First-principles data

1. epitaxial Zn strained to the in-plane lattice of Hf(0001): rev-vdW-DF2 (remark: the same calculation in r2SCAN+rVV10 missed its lab check on wetting) energy change per atom on transferring metal from its unstrained bulk to monolayer 1 (negative when it wets) -0.31 eV, incremental formation energy per atom of layer 2 vs. unstrained bulk metal -0.02 eV, incremental formation energy per atom of layer 3 vs. unstrained bulk metal -0.01 eV, change in surface energy on adding the first monolayer, relative to the bulk metal -0.57 J/m^2, binding energy per atom of the first monolayer relative to free atoms (positive = bound) 1.41 eV, energy per film atom to move the first monolayer from on top of the substrate to just below its top layer 0.45 eV
2. epitaxial Au strained to the in-plane lattice of Mg(0001): DFT (PBEsol) (remark: the same calculation in r2SCAN+rVV10 missed its lab check on wetting) energy change per atom on transferring metal from its unstrained bulk to monolayer 1 (negative when it wets) -0.18 eV, incremental formation energy per atom of layer 2 vs. unstrained bulk metal 0.26 eV, incremental formation energy per atom of layer 3 vs. unstrained bulk metal 0.14 eV, change in surface energy on adding the first monolayer, relative to the bulk metal -0.32 J/m^2, binding energy per atom of the first monolayer relative to free atoms (positive = bound) 3.91 eV, energy per film atom to move the first monolayer from on top of the substrate to just below its top layer -0.55 eV